| Crystal | Space group | Theory | Total energy with respect to the Pcca structure [meV/atom] |
|---|---|---|---|
| LiHS (lithium bisulfide) | Pmc21 | r²SCAN | 0.030 |